First-principles data

[DFT-r2SCAN] cubic OsSi in Pm-3m, freestanding 1.87 nm thick membrane with (110) surface orientation, made, 9-layer slab at 300 K, current in the [001] direction (remark: not checked against measurements): ballistic conductance per width (Fermi level shifted by -0.2 eV) = 17.0 G₀/nm, ballistic conductance per width (Fermi level shifted by -0.1 eV) = 15.6 G₀/nm, ballistic conductance per width (Fermi level shifted by +0.1 eV) = 14.0 G₀/nm, ballistic conductance per width (Fermi level shifted by +0.2 eV) = 14.1 G₀/nm
[DFT-r2SCAN] tetragonal TiAl3 in I4/mmm, freestanding 1.37 nm thick membrane with (112) surface orientation, made, TiAl3-type structure, 6 atomic layers, 300 K, conduction along [11-1] (remark: not checked against measurements; magnetic here, unlike the bulk, perhaps spuriously; functionals differ widely on its moments): ballistic conductance per width (Fermi level shifted by -0.2 eV) = 7.19 G₀/nm, ballistic conductance per width (Fermi level shifted by -0.1 eV) = 6.60 G₀/nm, ballistic conductance per width (Fermi level shifted by +0.1 eV) = 5.21 G₀/nm, ballistic conductance per width (Fermi level shifted by +0.2 eV) = 5.52 G₀/nm
[PBEsol on rescaled r²SCAN geometries] tetragonal Al3Os2 in I4/mmm, freestanding 1.27 nm thick membrane with (101) surface orientation, made, 21 atomic planes, both surfaces truncated at the Al plane 0.59 Å above the next Al plane, current in the [1-1-1] direction at 300 K (remark: not checked against measurements; functionals differ widely on its moments): ballistic conductance per width = 4.90 G₀/nm, ballistic conductance per cross-sectional area = 0.298 ×10¹⁵ S/m², ratio to the bulk's ballistic conductance per area = 0.961, ratio to the bulk's conductivity (at the same constant relaxation time) = 0.665, share of the ballistic conductance in the majority spin channel = 47 %
[DFT-r2SCAN] hexagonal Ti in P6_3/mmc, freestanding 3.94 nm thick membrane with (0001) surface orientation, made, 17-layer slab at 300 K, current in the [1-100] direction (remark: not checked against measurements; magnetic here, unlike the bulk, perhaps spuriously; functionals differ widely on its moments): ballistic conductance per width (Fermi level shifted by -0.2 eV) = 26.1 G₀/nm, ballistic conductance per width (Fermi level shifted by -0.1 eV) = 26.9 G₀/nm, ballistic conductance per width (Fermi level shifted by +0.1 eV) = 33.6 G₀/nm, ballistic conductance per width (Fermi level shifted by +0.2 eV) = 43.4 G₀/nm
[RPBE on rescaled r²SCAN geometries] tetragonal Al2Cu in I4/mcm, freestanding 0.75 nm thick membrane with (101) surface orientation, made, 12-atomic-layer slab, both surfaces Al-terminated, unrelaxed spacing of 0.34 Å to the subsurface Cu layer, ordered N adlayer (4.3 atoms/nm²) on the top surface, T = 300 K, transport along [010] (remark: not checked against measurements; partly reconstructed from the ideal cut): ballistic conductance per width = 4.20 G₀/nm, ballistic conductance per cross-sectional area = 0.426 ×10¹⁵ S/m², ratio to the bulk's ballistic conductance per area = 0.452, ratio to the bulk's conductivity (at the same constant relaxation time) = 0.276, ratio to the clean film's ballistic conductance (along the same crystal direction) = 0.642
[PBEsol on rescaled r²SCAN geometries] TaC in Fm-3m, free-standing 1.79 nm thick (100) film, 8 atomic layers, 300 K, current along [001] (remark: not checked against measurements): ballistic conductance per width (Fermi level shifted by -0.2 eV) = 20.3 G₀/nm, ballistic conductance per width (Fermi level shifted by -0.1 eV) = 20.9 G₀/nm, ballistic conductance per width (Fermi level shifted by +0.1 eV) = 22.6 G₀/nm, ballistic conductance per width (Fermi level shifted by +0.2 eV) = 23.3 G₀/nm
[PBEsol on rescaled r²SCAN geometries] tetragonal MoSi2 in I4/mmm, freestanding 1.19 nm thick membrane with (101) surface orientation, made, 12-atomic-layer slab, both surfaces Si-terminated, unrelaxed spacing of 0.99 Å to the subsurface Mo layer, ordered N adlayer (7.4 atoms/nm²) on the top surface, T = 300 K, transport along [010] (remark: not checked against measurements; partly reconstructed from the ideal cut): ballistic conductance per width (Fermi level shifted by -0.2 eV) = 7.91 G₀/nm, ballistic conductance per width (Fermi level shifted by -0.1 eV) = 6.34 G₀/nm, ballistic conductance per width (Fermi level shifted by +0.1 eV) = 5.19 G₀/nm, ballistic conductance per width (Fermi level shifted by +0.2 eV) = 4.22 G₀/nm
[DFT-r2SCAN] AuAl2 in Fm-3m, free-standing 0.8 nm thick (100) film, 5 atomic layers, both faces Al-terminated, 300 K, current along [011] (remark: not checked against measurements): ballistic conductance per width (Fermi level shifted by -0.2 eV) = 8.49 G₀/nm, ballistic conductance per width (Fermi level shifted by -0.1 eV) = 9.33 G₀/nm, ballistic conductance per width (Fermi level shifted by +0.1 eV) = 9.32 G₀/nm, ballistic conductance per width (Fermi level shifted by +0.2 eV) = 8.64 G₀/nm
[PBEsol + non-self-consistent spin-orbit coupling on rescaled r²SCAN geometries] hexagonal Re in P6_3/mmc, freestanding 1.91 nm thick membrane with (10-10) surface orientation, made, thickness 16 atomic layers, two Re-terminated surfaces, each cut 0.80 Å above the underlying layer, T = 300 K, I ∥ [0001] (remark: not checked against measurements): ballistic conductance per width (Fermi level shifted by -0.2 eV) = 22.7 G₀/nm, ballistic conductance per width (Fermi level shifted by -0.1 eV) = 21.0 G₀/nm, ballistic conductance per width (Fermi level shifted by +0.1 eV) = 19.7 G₀/nm, ballistic conductance per width (Fermi level shifted by +0.2 eV) = 18.9 G₀/nm
[DFT-r2SCAN] cubic AlSc in Pm-3m, freestanding 1.07 nm thick membrane with (111) surface orientation, made, 11-atomic-layer slab, Al termination on both surfaces, 300 K, current ∥ [10-1] (remark: not checked against measurements): ballistic conductance per width = 4.85 G₀/nm, ballistic conductance per cross-sectional area = 0.351 ×10¹⁵ S/m², ratio to the bulk's ballistic conductance per area = 0.907, ratio to the bulk's conductivity (at the same constant relaxation time) = 0.515
[DFT-r2SCAN] cubic W in Im-3m, freestanding 1.12 nm thick membrane with (110) surface orientation, made, 5 layers of atoms, upper face decorated with ordered chlorine adatoms (7 nm⁻²), J ∥ [1-1-1], T = 300 K (remark: not checked against measurements; the adsorbed atoms are so close that they probably repel and overlap): ballistic conductance per width = 12.4 G₀/nm, ballistic conductance per cross-sectional area = 0.858 ×10¹⁵ S/m², ratio to the bulk's ballistic conductance per area = 1.03, ratio to the bulk's conductivity (at the same constant relaxation time) = 0.685, ratio to the clean film's ballistic conductance (along the same crystal direction) = 0.757
[r²SCAN on rescaled PBEsol geometries] cubic Ni in Fm-3m, freestanding 0.4 nm thick membrane with (111) surface orientation, made, 2-layer slab at 300 K, current in the [10-1] direction (remark: not checked against measurements): ballistic conductance per width = 8.26 G₀/nm, ballistic conductance per cross-sectional area = 1.59 ×10¹⁵ S/m², ratio to the bulk's ballistic conductance per area = 0.939, ratio to the bulk's conductivity (at the same constant relaxation time) = 1.04, share of the ballistic conductance in the majority spin channel = 38 %
[DFT-r2SCAN] hexagonal WC in P-6m2, freestanding 1.28 nm thick membrane with (0001) surface orientation, made, 9 atomic planes, W termination on each side, ordered F adsorption on the top surface at 6.8 atoms nm⁻², [11-20] transport at 300 K (remark: not checked against measurements): ballistic conductance per width = 5.52 G₀/nm, ballistic conductance per cross-sectional area = 0.334 ×10¹⁵ S/m², ratio to the bulk's ballistic conductance per area = 1.26, ratio to the bulk's conductivity (at the same constant relaxation time) = 1.08, ratio to the clean film's ballistic conductance (along the same crystal direction) = 0.848
[PBEsol on rescaled r²SCAN geometries] TaP in I41md, free-standing 3.04 nm thick (112) film, 28 atomic layers, unlike faces with the top one Ta-terminated, 300 K, current along [1-10] (remark: not checked against measurements; functionals differ widely on its moments): ballistic conductance per width (Fermi level shifted by -0.2 eV) = 4.13 G₀/nm, ballistic conductance per width (Fermi level shifted by -0.1 eV) = 4.69 G₀/nm, ballistic conductance per width (Fermi level shifted by +0.1 eV) = 3.88 G₀/nm, ballistic conductance per width (Fermi level shifted by +0.2 eV) = 5.21 G₀/nm
[RPBE on rescaled r²SCAN geometries] tetragonal Pt2Si in I4/mmm, freestanding 1.43 nm thick membrane with (112) surface orientation, made, 7-layer slab at 300 K, current in the [1-10] direction (remark: not checked against measurements): ballistic conductance per width (Fermi level shifted by -0.2 eV) = 7.38 G₀/nm, ballistic conductance per width (Fermi level shifted by -0.1 eV) = 7.29 G₀/nm, ballistic conductance per width (Fermi level shifted by +0.1 eV) = 7.57 G₀/nm, ballistic conductance per width (Fermi level shifted by +0.2 eV) = 7.38 G₀/nm
[RPBE on rescaled r²SCAN geometries] cubic HfN in Fm-3m, freestanding 2.25 nm thick membrane with (100) surface orientation, made, 10-layer slab at 300 K, current in the [001] direction (remark: not checked against measurements): ballistic conductance per width (Fermi level shifted by -0.2 eV) = 26.3 G₀/nm, ballistic conductance per width (Fermi level shifted by -0.1 eV) = 26.4 G₀/nm, ballistic conductance per width (Fermi level shifted by +0.1 eV) = 27.9 G₀/nm, ballistic conductance per width (Fermi level shifted by +0.2 eV) = 27.7 G₀/nm
[PBEsol + non-self-consistent spin-orbit coupling on rescaled r²SCAN geometries] tetragonal W2N in I4_1/amd, freestanding 0.43 nm thick membrane with (100) surface orientation, made, 2-layer slab at 300 K, current in the [001] direction (remark: not checked against measurements): ballistic conductance per width (Fermi level shifted by -0.2 eV) = 4.41 G₀/nm, ballistic conductance per width (Fermi level shifted by -0.1 eV) = 3.60 G₀/nm, ballistic conductance per width (Fermi level shifted by +0.1 eV) = 3.47 G₀/nm, ballistic conductance per width (Fermi level shifted by +0.2 eV) = 3.05 G₀/nm
[PBEsol + non-self-consistent spin-orbit coupling on rescaled r²SCAN geometries] Al3Hf in I4/mmm, free-standing 0.47 nm thick (112) film, D022 structure, 2 atomic layers, 300 K, current along [11-1] (remark: not checked against measurements): ballistic conductance per width (Fermi level shifted by -0.2 eV) = 2.88 G₀/nm, ballistic conductance per width (Fermi level shifted by -0.1 eV) = 2.38 G₀/nm, ballistic conductance per width (Fermi level shifted by +0.1 eV) = 2.49 G₀/nm, ballistic conductance per width (Fermi level shifted by +0.2 eV) = 2.67 G₀/nm
[PBEsol + non-self-consistent spin-orbit coupling on rescaled r²SCAN geometries] trigonal Al3Pt2 in P-3m1, freestanding 0.52 nm thick membrane with (0001) surface orientation, made, 5-atomic-layer slab, both surfaces Al-terminated, unrelaxed spacing of 0.97 Å to the subsurface Pt layer, T = 300 K, transport along [11-20] (remark: not checked against measurements): ballistic conductance per width (Fermi level shifted by -0.2 eV) = 4.04 G₀/nm, ballistic conductance per width (Fermi level shifted by -0.1 eV) = 4.97 G₀/nm, ballistic conductance per width (Fermi level shifted by +0.1 eV) = 3.23 G₀/nm, ballistic conductance per width (Fermi level shifted by +0.2 eV) = 2.63 G₀/nm
[DFT-r2SCAN] orthorhombic PdSi in Pnma, freestanding 1.38 nm thick membrane with (010) surface orientation, made, 8-layer slab at 300 K, current in the [001] direction (remark: not checked against measurements): ballistic conductance per width = 5.34 G₀/nm, ballistic conductance per cross-sectional area = 0.300 ×10¹⁵ S/m², ratio to the bulk's ballistic conductance per area = 0.656, ratio to the bulk's conductivity (at the same constant relaxation time) = 0.352
[PBEsol + non-self-consistent spin-orbit coupling on rescaled r²SCAN geometries] tetragonal NbP in I4_1md, freestanding 1.09 nm thick membrane with (112) surface orientation, made, asymmetric slab of 10 atomic layers, ordered F adlayer of 3.4 atoms/nm² on the Nb-terminated top surface, T = 300 K, transport along [11-1] (remark: not checked against measurements; functionals differ widely on its moments): ballistic conductance per width (Fermi level shifted by -0.2 eV) = 1.84 G₀/nm, ballistic conductance per width (Fermi level shifted by -0.1 eV) = 2.12 G₀/nm, ballistic conductance per width (Fermi level shifted by +0.1 eV) = 2.49 G₀/nm, ballistic conductance per width (Fermi level shifted by +0.2 eV) = 2.53 G₀/nm
[DFT-r2SCAN] cubic ZrN in Fm-3m, freestanding 0.23 nm thick membrane with (100) surface orientation, made, 1 atom thick, at 300 K, current in the [001] direction (remark: not checked against measurements; magnetic here, unlike the bulk, perhaps spuriously; functionals differ widely on its moments; another spin state competes): ballistic conductance per width = 2.00 G₀/nm, ballistic conductance per cross-sectional area = 0.676 ×10¹⁵ S/m², ratio to the bulk's ballistic conductance per area = 0.644, ratio to the bulk's conductivity (at the same constant relaxation time) = 0.389, share of the ballistic conductance in the majority spin channel = 77 %
[DFT-r2SCAN] cubic TaN in Fm-3m, freestanding 0.44 nm thick membrane with (100) surface orientation, made, 2-layer slab at 300 K, current in the [011] direction (remark: not checked against measurements): ballistic conductance per width = 10.3 G₀/nm, ballistic conductance per cross-sectional area = 1.81 ×10¹⁵ S/m², ratio to the bulk's ballistic conductance per area = 1.10, ratio to the bulk's conductivity (at the same constant relaxation time) = 0.880
[PBEsol + non-self-consistent spin-orbit coupling on rescaled r²SCAN geometries] orthorhombic HfSi2 in Cmcm, freestanding 1.18 nm thick membrane with (110) surface orientation, made, 20 atomic planes, both surfaces truncated at the Si plane 0.38 Å above the next Si plane, current in the [1-10] direction at 300 K (remark: not checked against measurements): ballistic conductance per width (Fermi level shifted by -0.2 eV) = 2.97 G₀/nm, ballistic conductance per width (Fermi level shifted by -0.1 eV) = 2.91 G₀/nm, ballistic conductance per width (Fermi level shifted by +0.1 eV) = 3.58 G₀/nm, ballistic conductance per width (Fermi level shifted by +0.2 eV) = 3.01 G₀/nm
[PBEsol on rescaled r²SCAN geometries] TiSi2 in Cmcm, free-standing 1.82 nm thick (110) film, 32 atomic layers, both faces Si-terminated and cut 0.40 Å above the next Si layer, 300 K, current along [001] (remark: not checked against measurements): ballistic conductance per width = 6.27 G₀/nm, ballistic conductance per cross-sectional area = 0.268 ×10¹⁵ S/m², ratio to the bulk's ballistic conductance per area = 0.700, ratio to the bulk's conductivity (at the same constant relaxation time) = 0.392
[PBEsol on rescaled r²SCAN geometries] cubic TiN in Fm-3m, freestanding 1.06 nm thick membrane with (100) surface orientation, made, 5 layers of atoms, upper face decorated with ordered oxygen adatoms (5.6 nm⁻²), J ∥ [001], T = 300 K (remark: not checked against measurements; partly reconstructed from the ideal cut): ballistic conductance per width (Fermi level shifted by -0.2 eV) = 11.1 G₀/nm, ballistic conductance per width (Fermi level shifted by -0.1 eV) = 11.3 G₀/nm, ballistic conductance per width (Fermi level shifted by +0.1 eV) = 12.6 G₀/nm, ballistic conductance per width (Fermi level shifted by +0.2 eV) = 13.8 G₀/nm
[RPBE on rescaled r²SCAN geometries] WSi2 in I4/mmm, free-standing 1.14 nm thick (110) film, 5 atomic layers, with 5.6 Cl atoms/nm² adsorbed in an ordered layer on the top face, 300 K, current along [1-10] (remark: not checked against measurements): ballistic conductance per width (Fermi level shifted by -0.2 eV) = 5.24 G₀/nm, ballistic conductance per width (Fermi level shifted by -0.1 eV) = 5.81 G₀/nm, ballistic conductance per width (Fermi level shifted by +0.1 eV) = 5.75 G₀/nm, ballistic conductance per width (Fermi level shifted by +0.2 eV) = 6.15 G₀/nm
[PBEsol on rescaled r²SCAN geometries] TaAs in I41md, free-standing 0.59 nm thick (001) film, 4 atomic layers, unlike faces with the top one Ta-terminated, with 8.4 O atoms/nm² adsorbed in an ordered layer on the top face, 300 K, current along the less conductive in-plane <100> axis (remark: not checked against measurements): ballistic conductance per width (Fermi level shifted by -0.2 eV) = 3.50 G₀/nm, ballistic conductance per width (Fermi level shifted by -0.1 eV) = 2.96 G₀/nm, ballistic conductance per width (Fermi level shifted by +0.1 eV) = 3.09 G₀/nm, ballistic conductance per width (Fermi level shifted by +0.2 eV) = 3.23 G₀/nm
[PBEsol + non-self-consistent spin-orbit coupling on rescaled r²SCAN geometries] trigonal Al3Pd2 in P-3m1, freestanding 1.48 nm thick membrane with (11-20) surface orientation, made, 7-layer slab at 300 K, current in the [0001] direction (remark: not checked against measurements): ballistic conductance per width = 9.71 G₀/nm, ballistic conductance per cross-sectional area = 0.511 ×10¹⁵ S/m², ratio to the bulk's ballistic conductance per area = 1.14, ratio to the bulk's conductivity (at the same constant relaxation time) = 0.876
[DFT-r2SCAN] orthorhombic RhSi in Pnma, freestanding 1.91 nm thick membrane with (001) surface orientation, made, 24-atomic-layer slab, both surfaces Si-terminated, unrelaxed spacing of 0.93 Å to the subsurface Rh layer, T = 300 K, transport along [100] (remark: not checked against measurements): ballistic conductance per width (Fermi level shifted by -0.2 eV) = 3.44 G₀/nm, ballistic conductance per width (Fermi level shifted by -0.1 eV) = 2.26 G₀/nm, ballistic conductance per width (Fermi level shifted by +0.1 eV) = 3.42 G₀/nm, ballistic conductance per width (Fermi level shifted by +0.2 eV) = 4.63 G₀/nm
[RPBE on rescaled r²SCAN geometries] cubic ScAl2 in Fd-3m, freestanding 0.5 nm thick membrane with (100) surface orientation, made, 5 layers, Al on both surfaces, 300 K, current ∥ less conductive in-plane <110> (remark: not checked against measurements): ballistic conductance per width (Fermi level shifted by -0.2 eV) = 4.10 G₀/nm, ballistic conductance per width (Fermi level shifted by -0.1 eV) = 3.71 G₀/nm, ballistic conductance per width (Fermi level shifted by +0.1 eV) = 2.04 G₀/nm, ballistic conductance per width (Fermi level shifted by +0.2 eV) = 2.03 G₀/nm
[DFT-r2SCAN] NiSi in Pnma, free-standing 1.11 nm thick (001) film, 16 atomic layers, both faces Si-terminated and cut 0.59 Å above the next Ni layer, with 5.9 N atoms/nm² adsorbed in an ordered layer on the top face, 300 K, current along [010] (remark: not checked against measurements): ballistic conductance per width (Fermi level shifted by -0.2 eV) = 8.80 G₀/nm, ballistic conductance per width (Fermi level shifted by -0.1 eV) = 8.85 G₀/nm, ballistic conductance per width (Fermi level shifted by +0.1 eV) = 8.36 G₀/nm, ballistic conductance per width (Fermi level shifted by +0.2 eV) = 7.31 G₀/nm